Simulation summary

compound	symmetry	functional	distance to the convex hull [meV/atom]	D_calc [g/cm³]
Mg3FeO4	P-1	r2SCAN+U	14	4.19